r2SCAN predicts that orthorhombic Cd2Ni7B7 [Imma, no. 74] has a calculated density of 7.77 g/cm³, a formation energy ΔEcp relative to the most competing phases of 29 meV per atom, an energy of cohesion of 5.07 eV per atom and a DOS at EF of 0.28 per eV per atom.

Measurements on NaAlH4 (I41/a) find a density of 1.28 g/cm³ (tetragonal). rev-vdW-DF2 gives NaAlH4 [I41/a] a calculated density of 1.31 g/cm³ and a formation energy ΔEcp relative to the most competing phases of -21 meV per atom.

r2SCAN gives rhombohedral GaAcO3 [R-3c, no. 167] (spin polarisation off) a calculated density of 9.30 g/cm³ and an energy of cohesion of 5.94 eV per atom.

rev-vdW-DF2 gives rhombohedral ScCuK2Cl6 [R3, no. 146] a calculated density of 2.42 g/cm³.

r2SCAN+rVV10 gives monoclinic sodium cerate [C2/m, no. 12] a calculated density of 4.62 g/cm³, a formation energy ΔEcp relative to the most competing phases of -74 meV per atom and an energy of cohesion of 5.23 eV per atom.

r2SCAN+rVV10 predicts that AlOF [Pmmn] has a calculated density of 3.53 g/cm³, a formation energy ΔEcp relative to the most competing phases of 73 meV per atom and an energy of cohesion of 6.03 eV per atom.

r2SCAN predicts that tetragonal CoNdGe3 [I4mm, no. 107] has a calculated density of 7.72 g/cm³, a formation energy ΔEcp relative to the most competing phases of -14 meV per atom and a DOS at EF of 0.33 per eV per atom.

r2SCAN+rVV10 gives monoclinic CdPb2O2I2 [C2/m, no. 12] a calculated density of 7.59 g/cm³, a formation energy ΔEcp relative to the most competing phases of -15 meV per atom and an energy of cohesion of 3.41 eV per atom.

In experiments on CaSiO3 (Pm-3m), the density is 4.23 g/cm³ (perovskite, 298 K). r2SCAN gives davemaoite (calcium metasilicate) [Pm-3m, no. 221] a calculated density of 4.24 g/cm³, a formation energy ΔEcp relative to the most competing phases of 195 meV per atom and an energy of cohesion of 6.14 eV per atom.

In the lab, NdSBr (P21/c) shows a density of 5.1 g/cm³ (monoclinic, X-ray density). r2SCAN gives NdSBr [P21/c] a calculated density of 4.96 g/cm³ and a formation energy ΔEcp relative to the most competing phases of -16 meV per atom.

r2SCAN+U gives NaNi3O6 [Cm] a calculated density of 4.26 g/cm³.

r2SCAN predicts that orthorhombic Al3As2P [Cmc2_1, no. 36] has a calculated density of 3.28 g/cm³, a formation energy ΔEcp relative to the most competing phases of 8 meV per atom and an energy of cohesion of 3.97 eV per atom.

In the lab, ThSiO4 (I41/amd) shows a density of 6.668 g/cm³ (thorite, X-ray). r2SCAN predicts that thorite (thorium silicate) has a calculated density of 6.65 g/cm³, a formation energy ΔEcp relative to the most competing phases of -20 meV per atom and an energy of cohesion of 7.26 eV per atom.

r2SCAN gives rhombohedral TmKS2 [R-3m, no. 166] a calculated density of 4.52 g/cm³ and a formation energy ΔEcp relative to the most competing phases of -213 meV per atom.

HSE06 gives trigonal Tm2LiAsS2 [P-3m1, no. 164] a calculated density of 6.36 g/cm³.

r2SCAN predicts that cubic AlGd3N [Pm-3m, no. 221] has a calculated density of 7.55 g/cm³, a formation energy ΔEcp relative to the most competing phases of -30 meV per atom, an energy of cohesion of 5.04 eV per atom and a DOS at EF of 0.32 per eV per atom.

As measured, PbTiO3 (P4mm) has a density of 7.72 g/cm³ (ceramic). r2SCAN+rVV10 predicts that tetragonal lead titanate has a calculated density of 7.95 g/cm³, a formation energy ΔEcp relative to the most competing phases of -42 meV per atom and an energy of cohesion of 5.90 eV per atom.

In the lab, TcO2 (P21/c) shows a density of 6.9 g/cm³. r2SCAN gives tetragonal technetium dioxide [P4_2/mnm, no. 136] a calculated density of 6.50 g/cm³, a formation energy ΔEcp relative to the most competing phases of -234 meV per atom and an energy of cohesion of 5.65 eV per atom.

r2SCAN gives monoclinic Ge3As2 [C2/m, no. 12] a calculated density of 4.89 g/cm³ and an energy of cohesion of 3.48 eV per atom.

r2SCAN predicts that tetragonal Nb5Te4 [I4/m, no. 87] has a calculated density of 8.11 g/cm³, a formation energy ΔEcp relative to the most competing phases of 17 meV per atom, an energy of cohesion of 5.03 eV per atom and a DOS at EF of 0.57 per eV per atom.

r2SCAN+rVV10 predicts that orthorhombic ScLaS3 [Pnma, no. 62] has a calculated density of 4.11 g/cm³, a formation energy ΔEcp relative to the most competing phases of -25 meV per atom and an energy of cohesion of 5.95 eV per atom.

r2SCAN+rVV10 gives cubic BiAuCa a calculated density of 9.15 g/cm³, a formation energy ΔEcp relative to the most competing phases of -94 meV per atom, an energy of cohesion of 3.65 eV per atom and a DOS at EF of 0.09 per eV per atom.

Experimentally, TlI (Cmcm) has a cohesive energy of 2.1 eV per atom. Experimentally, TlI (phase not stated) has a density of 7.1 g/cm³ (one of two forms listed, form not named). r2SCAN+rVV10 predicts that TlI [I4/mmm] has a calculated density of 4.01 g/cm³, a formation energy ΔEcp relative to the most competing phases of 277 meV per atom and an energy of cohesion of 2.35 eV per atom.

When ZrP (Fm-3m) is measured, the density is 5.43 g/cm³ (α, X-ray). r2SCAN+rVV10 gives cubic zirconium monophosphide a calculated density of 5.52 g/cm³, a formation energy ΔEcp relative to the most competing phases of 43 meV per atom, an energy of cohesion of 6.29 eV per atom and a DOS at EF of 0.45 per eV per atom.

r2SCAN gives cubic SnPtCaNa [F-43m, no. 216] a calculated density of 7.53 g/cm³, a formation energy ΔEcp relative to the most competing phases of 151 meV per atom, an energy of cohesion of 3.63 eV per atom and a DOS at EF of 0.52 per eV per atom.

Experimentally, GeS (Pnma) has a density of 4.24 g/cm³ (orthorhombic). r2SCAN+D4 predicts that orthorhombic germanium monosulfide [Pnma, no. 62] has a calculated density of 4.09 g/cm³ and a formation energy ΔEcp relative to the most competing phases of 16 meV per atom.

r2SCAN gives orthorhombic SnCuZr [Pnma, no. 62] a calculated density of 8.12 g/cm³, a formation energy ΔEcp relative to the most competing phases of -28 meV per atom, an energy of cohesion of 4.70 eV per atom and a DOS at EF of 0.40 per eV per atom.

r2SCAN+rVV10 gives tetragonal Cd2PI [I-42d, no. 122] a calculated density of 5.03 g/cm³, a formation energy ΔEcp relative to the most competing phases of 9 meV per atom and an energy of cohesion of 2.26 eV per atom.

In the lab, ThN (Fm-3m) shows a density of 11.9 g/cm³ and a cohesive energy of 1426 kJ/mol (heats of formation). PBE gives NaCl-type thorium mononitride a calculated density of 11.80 g/cm³, an energy of cohesion of 7.33 eV per atom and a DOS at EF of 0.54 per eV per atom.

r2SCAN predicts that LaIrIn [P-62m] has a calculated density of 10.61 g/cm³, a formation energy ΔEcp relative to the most competing phases of -17 meV per atom, an energy of cohesion of 5.25 eV per atom and a DOS at EF of 0.83 per eV per atom.

r2SCAN predicts that VPd6Pt3 [Pm] has a calculated density of 14.29 g/cm³, an energy of cohesion of 4.85 eV per atom and a DOS at EF of 1.113 per eV per atom.

r2SCAN+rVV10 predicts that YAcS3 [Pnma] has a calculated density of 5.22 g/cm³, a formation energy ΔEcp relative to the most competing phases of -3 meV per atom and an energy of cohesion of 6.00 eV per atom.